DFT results

| compound | space group | method | remark | heat of formation [eV/atom] |
|---|---|---|---|---|
| RbTl3La2In2O8 | C2/m | r²SCAN | - | -1.97 |
| Y2Sc3GaN6 | C2/m, no. 12 | HSE06 | - | -1.57 |
| Cs2PtF4BrCl | I4mm, no. 107 | PET-MAD-S 1.6+D3(BJ) (machine-learned potential) | - | -2.11 |
| IrN2 | P21/c | LDA | doubtful: it includes the strain energy of another functional's geometry | -0.32 |
| VWMo2Si8 | Cmm2, no. 35 | r2SCAN+rVV10+SOC | - | -0.43 |
| In4As3PS4 | Cm, no. 8 | PBEsol | - | -0.33 |
| Ti3PtO | I4/mcm, no. 140 | BEEF-vdW | doubtful: it includes the strain energy of another functional's geometry | -1.46 |
| C4N2H12Cl | P2_1/c, no. 14 | r²SCAN | - | -0.30 |